Computed values

Nb12AlGe2Sb (111) in Fm-3 | PBEsol | work function Φ 3.86 eV
PrPd2Si2 (116) in I4/mmm | r2SCAN | work function Φ 3.84 eV
Nb6SnBi (201) in Pm-3 | PBEsol | work function Φ 4.09 eV
TaNiB2 (210) in Pnma, nonmagnetic calculation | r2SCAN | work function Φ 4.69 eV
MoNiB2 (102) in Pnma, nonmagnetic calculation | r2SCAN | work function Φ 4.14 eV
Li2CdGe in F-43m, (110) surface | r2SCAN | work function Φ 2.08 eV
UTc3C in Pm-3m, (111) surface | PBEsol | work function Φ 4.71 eV
TaRu3C in Pm-3m, (111) surface | PBEsol | work function Φ 5.13 eV
ZrCu2Cd (331) in Fm-3m | r2SCAN | work function Φ 4.23 eV
HgPo (100) in Fm-3m | r2SCAN+rVV10 | work function Φ 4.79 eV
PrPd2Al3 (11-20) in P6/mmm | r2SCAN | work function Φ 3.93 eV
WNiIr2 (010) in Cmcm, nonmagnetic calculation | PBEsol | work function Φ 5.26 eV